Calculations on CHF3(ads) on clean Al(111) (coverage 0.91 × 10¹⁴ cm⁻², molecular state) with r²SCAN+rVV10 (remark: some Bader basins are ill defined) yield a total Bader charge summed over the adsorbate atoms, net of nuclear charge of -0.05 e. Calculations on TiCl4 on Cl-precovered (8.8 nm⁻²) Al-terminated γ-TiAl(110) (lateral cell area: 1.37 nm²) with rev-vdW-DF2 (remark: the surface itself rearranges; the layer has a lower arrangement that the search missed; the search may have missed a lower arrangement of the layer; may include a further rebuilding of the surface; the layer is metastable) yield a q_Bader(ads) of -0.57 e, a ΔΦ (after minus before adsorption) of -0.39 eV and a highest harmonic wavenumber of the adsorbate of 487 1/cm. Calculations on CF4(ads) on clean Pt(111) (coverage 0.94 × 10¹⁴ cm⁻², molecular state) with r²SCAN+rVV10 yield a total Bader charge summed over the adsorbate atoms, net of nuclear charge of -0.03 e and a change in surface work function due to the adsorbate of -0.12 eV. Calculations on Mo((CH3)3CN)2(N(CH3)2)2 adsorbed on Mo(110) precovered with 9.1 CO per nm² (lateral cell area: 1.75 nm²) with rev-vdW-DF2 yield a q_Bader(ads) of 0.48 e, a ΔΦ (after minus before adsorption) of -1.39 eV and a highest harmonic wavenumber of the adsorbate of 3073 1/cm. With rev-vdW-DF2, we obtain for CHCHCCHC adsorbed on Al/Cu-terminated η2-CuAl(001) (axes b < c < a) a q_Bader(ads) of -2.82 e, an adsorption-induced work function change at a coverage of one adsorbate per 1.23 nm² of -0.14 eV and a highest harmonic wavenumber of the adsorbate of 3035 1/cm. With rev-vdW-DF2, we obtain for SiH3SiH2* on Si-terminated tetragonal WSi2(112) precovered with 9.6 Si*/nm² (lateral cell area: 1.24 nm²) (remark: the surface itself rearranges) a q_Bader(ads) of 0.05 e, a ΔΦ (after minus before adsorption) of -0.15 eV and a highest harmonic wavenumber of the adsorbate of 2150 1/cm. With rev-vdW-DF2, we obtain for HCOOH adsorbed on Ir(211) precovered with 12.8 F per nm² (1.09 nm² cell) a q_Bader(ads) of 0.22 e, a ΔΦ (after minus before adsorption) of -0.76 eV and a highest harmonic wavenumber of the adsorbate of 3048 1/cm. With r²SCAN+rVV10, we obtain for GaMe3 adsorbed on bare Si(111), with adatoms and rest atoms (2×2) (coverage 0.65 per nm², intact) (remark: at best metastable, as a reacted form is lower in r2SCAN+rVV10) a total Bader charge summed over the adsorbate atoms, net of nuclear charge of -0.21 e and an adsorption-induced vacuum level shift of 0.29 eV. Calculations on CH3OH adsorbed on Ru(0001) precovered with 11.8 F per nm² (1.02 nm² cell) with rev-vdW-DF2 yield a q_Bader(ads) of 0.23 e, a ΔΦ (after minus before adsorption) of -0.65 eV and a highest harmonic wavenumber of the adsorbate of 3091 1/cm. Calculations on atomic O adsorbed on Si/Ti-terminated C54-TiSi2(131) (axes a < b < c) with rev-vdW-DF2 yield a q_Bader(ads) of -1.45 e, an adsorption-induced work function change at a coverage of one adsorbate per 1.11 nm² of 0.04 eV and a highest harmonic wavenumber of the adsorbate of 567 1/cm. With rev-vdW-DF2, we obtain for Al(CH3)2 adsorbed on Al-terminated Al3Ta(110) precovered with 5.7 I per nm² (1.4 nm² cell) (remark: an adsorbed state may be short-lived) a q_Bader(ads) of 0.74 e, a ΔΦ (after minus before adsorption) of -0.17 eV and a highest harmonic wavenumber of the adsorbate of 3017 1/cm. Calculations on Hf/N-terminated HfN(100) with adsorbed Hf(NH3)Br2 with rev-vdW-DF2 yield a q_Bader(ads) of -0.30 e, an adsorption-induced work function change at a coverage of one adsorbate per 1.03 nm² of -0.44 eV and a highest harmonic wavenumber of the adsorbate of 3451 1/cm. With rev-vdW-DF2, we obtain for atomic Cl adsorbed on Al-terminated θ-CuAl2(001) precovered with 5.5 Cu per nm² (lateral cell area: 1.46 nm²) (remark: the layer has a lower arrangement that the search missed) a q_Bader(ads) of -0.82 e, a ΔΦ (after minus before adsorption) of 0.28 eV and a highest harmonic wavenumber of the adsorbate of 303 1/cm. With rev-vdW-DF2, we obtain for OH adsorbed on a silicon-terminated CoSi2(111) slab precovered with 9.9 nitrogen atoms per nm² (lateral cell area: 1.12 nm²) (remark: the surface itself rearranges; the layer rearranges into a higher form than its reference, and a lower one may exist; may include a further rebuilding of the surface) a q_Bader(ads) of -0.82 e, a ΔΦ (after minus before adsorption) of 0.02 eV and a highest harmonic wavenumber of the adsorbate of 3457 1/cm. Calculations on the RuF5 adsorbate on the Al termination of RuAl(100) with an existing CH3CH(CH2)CH3 adlayer (2.8 CH3CH(CH2)CH3 nm⁻²) (lateral cell area: 1.07 nm²) with rev-vdW-DF2 (remark: it may split as it lands) yield a q_Bader(ads) of -3.00 e, a ΔΦ (after minus before adsorption) of 1.44 eV and a highest harmonic wavenumber of the adsorbate of 555 1/cm. Calculations on CH3CHCH2 adsorbed on Al/Co-terminated CoAl(110) precovered with 6.6 AlCl per nm² (0.91 nm² cell) with rev-vdW-DF2 yield a q_Bader(ads) of -0.72 e, a ΔΦ (after minus before adsorption) of -0.26 eV and a highest harmonic wavenumber of the adsorbate of 3041 1/cm. Calculations on HF on Rh(111) with 11.9 preadsorbed F atoms per nm² (lateral cell area: 1.01 nm²) with rev-vdW-DF2 (remark: an adsorbed state may be short-lived) yield a q_Bader(ads) of 0.08 e, a ΔΦ (after minus before adsorption) of -0.08 eV and a highest harmonic wavenumber of the adsorbate of 1887 1/cm. Calculations on atomic Pt adsorbed on Si-terminated PtSi(011) (axes b < a < c) precovered with 5.1 Cl per nm² (lateral cell area: 1.58 nm²) with rev-vdW-DF2 (remark: the surface itself rearranges) yield a q_Bader(ads) of -0.83 e, a ΔΦ (after minus before adsorption) of 0.03 eV and a highest harmonic wavenumber of the adsorbate of 126 1/cm. With r²SCAN+rVV10, we obtain for Ru(EtCp)2 adsorbed on bare hexagonal La2O3(0001) (coverage 0.83 per nm², intact) a total Bader charge summed over the adsorbate atoms, net of nuclear charge of -0.06 e and an adsorption-induced vacuum level shift of -0.37 eV. Calculations on CH3C(CH3)NCH adsorbed on the (100) facet of NiAl with Al as the terminating layer with rev-vdW-DF2 yield a q_Bader(ads) of -1.54 e, an adsorption-induced work function change at a coverage of one adsorbate per 1.0 nm² of -0.91 eV and a highest harmonic wavenumber of the adsorbate of 3030 1/cm. Calculations on the TaCl5/GaAs(110) adsorption system with a bare substrate (coverage 0.74 × 10¹⁴ cm⁻², molecular state) with r²SCAN+rVV10 yield a total Bader charge summed over the adsorbate atoms, net of nuclear charge of -0.29 e and an adsorption-induced vacuum level shift of 0.20 eV. Calculations on CF4 on hydroxylated w-ZnO(0001) with 5.6 bridge-bonded OH per nm² (coverage 0.92 × 10¹⁴ cm⁻², molecular state) with r²SCAN+rVV10 (remark: the slab has an unscreened polarization field) yield a total Bader charge summed over the adsorbate atoms, net of nuclear charge of -0.04 e and an adsorption-induced vacuum level shift of 0.02 eV. With rev-vdW-DF2, we obtain for atomic H adsorbed on Si-terminated NbSi2(10-12) precovered with 13.7 F per nm² (1.53 nm² cell) (remark: the surface itself rearranges; may include a further rebuilding of the surface) a q_Bader(ads) of -0.61 e, a ΔΦ (after minus before adsorption) of -0.06 eV and a highest harmonic wavenumber of the adsorbate of 1830 1/cm. Calculations on CF4 adsorption on OH- and H-covered Ge(100)-2×1, one OH and one H per dimer, all OH on the same side of the row (coverage 0.78 × 10¹⁴ cm⁻², molecular state) with r²SCAN+rVV10 yield a total Bader charge summed over the adsorbate atoms, net of nuclear charge of -0.03 e and an adsorption-induced vacuum level shift of -0.01 eV. With rev-vdW-DF2, we obtain for SiH3CH3 adsorbed on Co/Si-terminated CoSi(100) precovered with 3.2 Me-amd per nm² (1.56 nm² cell, Me-amd: N,N'-dimethylacetamidinate) (remark: it may split as it lands; the layer has a lower arrangement that the search missed) a q_Bader(ads) of -0.14 e, a ΔΦ (after minus before adsorption) of 0.12 eV and a highest harmonic wavenumber of the adsorbate of 3046 1/cm. With r²SCAN+rVV10, we obtain for atomic N adsorbed on AlN(10-10), with one NH2 on each top Al and one H on each top N (at an adsorbate coverage of 1.08 per square nanometre) (remark: at best metastable, as a reacted form is lower in r2SCAN+rVV10) a total Bader charge summed over the adsorbate atoms, net of nuclear charge of -0.08 e, an adsorption-induced vacuum level shift of 0.09 eV and a modulus of the adsorbate's Hirshfeld-projected spin magnetic moment of 2.77 μB. Calculations on atomic H on Si-terminated TaSi2(10-12) with 15.7 Si per nm² preadsorbed (lateral cell area: 1.53 nm²) with rev-vdW-DF2 (remark: the layer has a lower arrangement that the search missed; the layer is metastable) yield a q_Bader(ads) of -0.62 e, a ΔΦ (after minus before adsorption) of -0.10 eV and a highest harmonic wavenumber of the adsorbate of 2044 1/cm. With rev-vdW-DF2, we obtain for Mo(HCl)(NH2)Cl4(ads) on β-Mo2N(001) (Mo/N-term.) (remark: some starts fell apart, so it may be short-lived) a q_Bader(ads) of -1.16 e and an adsorption-induced work function change at a coverage of one adsorbate per 1.08 nm² of 0.58 eV. Calculations on MoI3 adsorbed on Si-terminated Mo3Si(110) precovered with 17.7 Si per nm² (1.35 nm² cell) with rev-vdW-DF2 (remark: the surface itself rearranges; the search may have missed a lower arrangement of the layer) yield a q_Bader(ads) of -0.68 e, a ΔΦ (after minus before adsorption) of 0.35 eV and a highest harmonic wavenumber of the adsorbate of 237 1/cm. Calculations on RhCl on Al/Rh-terminated RhAl(110) in the presence of preadsorbed Al(CH3) (6.9 × 10¹⁴ cm⁻²) (lateral cell area: 1.01 nm²) with rev-vdW-DF2 (remark: an adsorbed state may be short-lived) yield a q_Bader(ads) of -2.39 e, a ΔΦ (after minus before adsorption) of 0.82 eV and a highest harmonic wavenumber of the adsorbate of 304 1/cm. Calculations on SiCl3 adsorbed on a silicon-terminated NiSi2(111) slab precovered with 5.2 chlorine atoms per nm² (lateral cell area: 1.15 nm²) with rev-vdW-DF2 yield a q_Bader(ads) of -0.13 e, a ΔΦ (after minus before adsorption) of -0.01 eV and a highest harmonic wavenumber of the adsorbate of 549 1/cm. With rev-vdW-DF2, we obtain for CHCCHCHC adsorbed on the (10-11) facet of Ni2Al3 with Al as the terminating layer a q_Bader(ads) of -4.60 e, an adsorption-induced work function change at a coverage of one adsorbate per 1.21 nm² of 0.03 eV and a highest harmonic wavenumber of the adsorbate of 3008 1/cm.